Computed values

compound  symmetry  case  theory  result
Sr₂AgAl  P2₁/m  (010) face, film 11.6 angstroms in thickness  DFT (PBEsol)  N(E) within ~0.2 eV of E_F 0.740 states/eV per atom
Ta₂CuAl₅  P4/mmm  neutral vacant Al site (Va_{Al}) (next to 8 Al and 4 Ta), 32 atoms per supercell, pure elements as reference  r2SCAN meta-GGA  formation energy 3.14 eV